Ge5Si2C3 (space group Cm)
functional: LDA
electronic density of states near the Fermi level (within about 0.2 eV): 0.284 states/eV per atom

TaW2 (space group Fmmm), +2.4% [001] uniaxial strain
functional: SCAN
electronic density of states near the Fermi level (within about 0.2 eV): 0.424 states/eV per atom
mean Fermi speed: 8.316 10⁵ m/s